DFT results

Task: estimate the ωB97M-V//ωB97X-D3(BJ) result for the reaction GeH2(SiH3)(g) → GeH(SiH3)(g) + H(g) (remark: not checked against measurements).
Answer: bond dissociation energy at 0 K 2.49 eV

Task: estimate the CCSD(T)//ωB97X-D3(BJ) result for the gas-phase dissociation MoFCl → MoF + Cl (remark: not checked against measurements).
Answer: bond dissociation energy at 0 K 4.05 eV

Q: What does CCSD(T)//ωB97X-D3(BJ) give for the gas-phase dissociation WH2Cl → WH2 + Cl (remark: not checked against measurements)?
A: The bond dissociation energy at 0 K is 4.41 eV.

Q: What does PBE0-D3(BJ)//ωB97X-D3(BJ) give for the reaction OsF3(g) → OsF2(g) + F(g) (remark: not checked against measurements)?
A: The bond dissociation energy at 0 K is 3.72 eV.

Task: estimate the B2GP-PLYP-D3(BJ)//ωB97X-D3(BJ) result for the gas-phase dissociation Ru(allyl)Cl(CO) → Ru(allyl)Cl + CO (remark: not checked against measurements).
Answer: bond dissociation energy at 0 K 2.35 eV

Q: What does r2SCAN-D4//ωB97X-D3(BJ) give for the reaction SrBr2(g) → SrBr(g) + Br(g) (remark: not checked against measurements)?
A: The bond dissociation energy at 0 K is 4.37 eV.

Q: What does r2SCAN-D4//ωB97X-D3(BJ) give for the gas-phase dissociation WOI2 → WI2 + O (remark: not checked against measurements)?
A: The bond dissociation energy at 0 K is 7.79 eV.

Task: estimate the r2SCAN-D4//ωB97X-D3(BJ) result for the gas-phase dissociation SiMe(OH)2 → SiMe(OH) + OH (remark: not checked against measurements).
Answer: bond dissociation energy at 0 K 4.11 eV

Task: estimate the CCSD(T)//ωB97X-D3(BJ) result for the HfCl3 + SiH3O dissociation channel of the isolated HfCl3(OSiH3) molecule (remark: not checked against measurements).
Answer: bond dissociation energy at 0 K 6.19 eV

Q: What does B2GP-PLYP-D3(BJ)//ωB97X-D3(BJ) give for the reaction OsCl3(g) → OsCl2(g) + Cl(g) (remark: not checked against measurements)?
A: The bond dissociation energy at 0 K is 3.12 eV.

Q: What does r2SCAN-D4//ωB97X-D3(BJ) give for the gas-phase dissociation MoOCl(OtBu) → MoO(OtBu) + Cl (remark: not checked against measurements)?
A: The bond dissociation energy at 0 K is 4.39 eV.

Q: What does ωB97M-V//ωB97X-D3(BJ) give for the gas-phase dissociation BMe(OiPr) → B(OiPr) + CH3 (remark: not checked against measurements)?
A: The bond dissociation energy at 0 K is 2.28 eV.